Crystal	Symmetry	Case	measured	Method	Ionization potential [eV]
(11-20) GaAlNP surface	P3m1	thickness t = 3.5 Å	-	DFT (LDA)	5.67
(001) rock-salt rubidium chloride surface	Fm-3m	thickness t = 19.6 Å	-	PBE+D3	6.03
Mg5ZnO6	C2/m	(100) surface, 6.4 Å film	-	DFT-PBEsol	5.20
(11-20) HgZnSSe surface	P3m1	thickness t = 8.0 Å	-	HSEsol	6.26
(110) HfGeTe4 surface	Cmc2_1	thickness t = 7.7 Å	-	DFT-PBE	4.77
(110) 3C-carborundum surface	-	9.3 Å thick hydrogen-passivated film	-	DFT-PBEsol	5.09
MgO	Fm-3m	(110) surface, 9.0 Å film	MgO (Fm-3m): ionisation energy 6.7 eV (MIES)	PBE+D3(BJ)	4.68
InGaSSe	R3m	sheet, 1 layer	-	HSE06@PBE	6.39